First-principles data

crystal & space group & system & theory & remark & result \\
\hline
Bi2PoTe2 & C2/m & - & r2SCAN+rVV10 & - & shear modulus G 19 GPa; elastic modulus (E) 47 GPa \\
monoclinic Ga₄O₃ & C2/c, monoclinic & - & r2SCAN & - & net magnetization 0.00 μB/atom \\
monoclinic Lu₂RuO₅ & Cm, monoclinic & - & r2SCAN & the magnetic order is undecided & net magnetization 0.01 μB/atom \\
tetragonal Na₂CoSn₅ & I4̄2d, tetragonal & - & r2SCAN & - & theoretical energy gap 0.15 eV \\
Ho8Os6Ir18B5 & Pm-3m & - & r2SCAN & 4f moments left out & net magnetization 0.00 μB/atom \\
tetragonal WMn₃Al₄Si₄ & P4/mmm, tetragonal & - & r2SCAN & - & density 6.12 g/cm3; energy above the convex hull of competing phases 46 meV per atom; cohesion energy 4.48 eV atom⁻¹; electronic DOS g(EF) 0.13 per eV per atom \\
tetragonal MgCo₂O₃ & P4/mmm, tetragonal & - & r2SCAN+U & - & atomic volume 9.6 Å³ per atom \\
tetragonal ScRuSn₂ & P4/nmm, tetragonal & - & r2SCAN & - & density 7.61 g/cm3; energy above the convex hull of competing phases 76 meV per atom; cohesion energy 4.63 eV atom⁻¹; electronic DOS g(EF) 0.48 per eV per atom \\
monoclinic Cs₃RbPb₂Sn₂ & Cc, monoclinic & - & r2SCAN+rVV10 & - & enthalpy of formation -0.39 eV atom⁻¹ \\
Cr6CN3 & R3 & (2-1-13) surface & r2SCAN & - & surface energy 1.76 J/m² \\
monoclinic MnV₂S₄ & C2/m, monoclinic & - & r2SCAN+rVV10 & - & enthalpy of formation -1.22 eV atom⁻¹ \\
monoclinic NaZnAlN₂ & P2₁/c, monoclinic & - & r2SCAN & - & enthalpy of formation -0.73 eV atom⁻¹ \\
cubic Hf₃VPd₄Sn₄ & P4̄3m, cubic & - & r2SCAN & - & theoretical energy gap 0.00 eV \\
orthorhombic MgGe₂Se₅ & P222₁, orthorhombic & - & r2SCAN+rVV10 & - & density 4.36 g/cm3; energy above the convex hull of competing phases 25 meV per atom; cohesion energy 3.51 eV atom⁻¹ \\
TiNi5Ge & I4/mmm & - & r2SCAN & - & enthalpy of formation -0.37 eV atom⁻¹ \\
AgMnFeO4 & P2/c & - & r2SCAN+U & - & energy gain of the FM state over the most stable alternative spin configuration -24 meV per magnetic atom \\